First-principles data

According to GGA-PBEsol, the (11-20) GaAlO3 surface (R3c, #161) (4.9 Å film) has an ionization energy of 6.84 eV.

At the GGA-PBE level, a neutral Hf monovacancy (VHf) in LaAgHf2O6 (Pmn21, #31) (40-atom cell, from the pure elements) (remark: doubtful) shows an energy of formation of 12.28 eV.

At the PBE+U level, TiSnSi2O8 (P3m1, #156) shows a volume per atom of 22.4 Å³/atom.

According to AM05, the neutral H interstitial (H_i) in platinum (27-atom cell) has a DOS near EF (about ±0.4 eV) of 1.479 states/eV per atom.

At the GGA-PBEsol level, a sheet of Mo4SSeTe6 shows a cell parameter a of 3.357 Å, a unit cell dimension b of 6.181 Å and a thickness t measured between outermost atomic centres of 10.53 Å.

At the GGA-PBE level, the (1 1 0) zinc-blende gallium nitride surface (6.4 Å film) shows a conduction band minimum below the vacuum level of 4.25 eV. In the lab, GaN (P63mc) shows an electron affinity of 4.1 eV (n-type).

At the GGA-PBEsol level, Sb on the Sn site (SbSn) in AuCu3-type lanthanum tristannide (1 in 24) shows a cell parameter a of 4.737 Å, an average distance from the dopant site to its 12 nearest neighbors of 3.356 Å and a change in average atomic volume of 0.017 %.

At the GGA-PBEsol level, Si substituting for P in AlBP2 (P-4m2) (1 in 16) shows a substitution energy E_sub of 1.41 eV.

At the GGA-PBEsol level, ZnCdTe2 (I-42d, #122) shows a cell parameter a of 6.300 Å, a cell parameter along the c axis of 12.49 Å, a crystallographic density Dx of 5.803 g/cm³, a mean NN distance of 2.679 Å and a closest atom–atom distance of 2.636 Å.

At the MACE-MPA-0 (machine-learned potential) level, InGaSe3 (R3m, #160) (remark: doubtful: it includes the strain energy of another functional's geometry) shows an enthalpy of formation of -0.52 eV per atom.

At the DFT-LDA level, a thin (110)-oriented layer of PbSnTe2 (about 10 Å thick ({100} on the underlying cubic axes)) shows a conduction band minimum below the vacuum level of 4.09 eV.

According to GGA-PBE, a neutral O monovacancy (VO) (site 5 of 6) in CdZn5O6 (P3m1, #156) (36-atom cell, from the pure elements) (remark: doubtful) has an energy of formation of 3.78 eV.

At the rSCAN level, V2SbTeS (P21/m, #11) shows a DOS near EF (about ±0.4 eV) of 0.582 states/eV per atom.

At the GGA-PBE level, the (0 1 0) TaNbO5 surface (P21/m, #11) (7.7 Å film) shows a conduction band minimum below the vacuum level of 4.13 eV.

At the GGA-PBEsol level, the (10-10) NiZnSn2 surface (P-3m1, #164) (10.8 Å film) shows a specific surface energy of 0.95 J m⁻².

According to GGA-PBE, the (010) surface of Zn2SSe (Cm) (3.9 Å film) has an ionization energy of 5.84 eV.